Simulation summary

| Crystal | Symmetry | Case | Theory | Remark | Result |
|---|---|---|---|---|---|
| D022 VNi₃ | - | - | RPA@r²SCAN | - | energy of formation -0.2 eV/atom |
| MgScCo3Ni | R3m | - | DFT (PBEsol) | - | energy of formation -0.3 eV/atom |
| LiZnPtSn | F-43m | - | DFT (PBEsol) | - | density of states within about 0.2 eV of the Fermi level 0.262 states/eV per atom; mean Fermi velocity 9.858 10⁵ m/s; shear modulus (Hill average) 29.27 GPa; Young's modulus (Hill average) 80.60 GPa; elastic constant C11 121.4 GPa; elastic constant C12 103.0 GPa |
| InGaBi₂S₂ (indium gallium bismuth sulfide) | Cm | - | r²SCAN+D3(BJ) | - | mean electron mass 0.18 m_e |
| intermetallic Ti₃Ir₂NiAl₃ | P6̄2m | biaxial ε∥ = +1.5%, (0001) plane | r²SCAN+rVV10 | - | volume 15 Å³/atom |
| Y₂Cl₂I₃Br | P1 | keeping the Sc₂Cl₂I₃Br lattice | HSE06+D3(BJ) | - | lowest optical phonon at the zone centre (negative if imaginary) 46.55 cm⁻¹ |
| TaTiPd4Zn2 | Cmmm | - | PET-OMat-S (machine-learned potential) | - | volume 15 Å³/atom |
| L12 Pt₃Ga | Pm3̄m | - | HSE06 hybrid DFT | without LO-TO splitting | top optical phonon 200 cm-1 |